Calculated properties

Formula  System  Functional  E_sol(Ir_Si) [eV]  Solution energy of Ir on the Si site at saturation [eV]  Volume change per Ir atom substituting for Si [Å^3]
C40 tantalum disilicide  dilute limit of Ir doping  r2SCAN  0.76  2.24  4.9